Calculated properties

formula, symmetry, system, functional, remark, smallest Ga-As bond distance in the core region [Å], maximum Ga–As bond length at the dislocation core [Å], d(As-As) at the dislocation core [Å], d(Ga-Ga) at the dislocation core [Å]
gallium(III) arsenide (GaAs), No. 216, "screw-oriented perfect dislocation, Burgers vector 1/2⟨110⟩, line along ⟨110⟩, core structure: glide set, reconstructed with a double period, dipole array with cores 20 Å apart", r2SCAN meta-GGA, not checked against measurements, 2.39, 2.62, 2.59, 2.61